At the r2SCAN level, an O atom (neighbours Ga at 1.86 Å (which has 4 O), Ga at 1.86 Å (4 O), Ga at 1.88 Å (4 O)) in a-InGaZnO₄ at a low density of 5.24 g/cm³ (defect-free, quenched sample 7) (remark: not checked against measurements; a learned potential made the glass) shows an initial-state O 1s core-level shift (CLS) from the mean O binding energy in the defect-free film of 0.65 eV.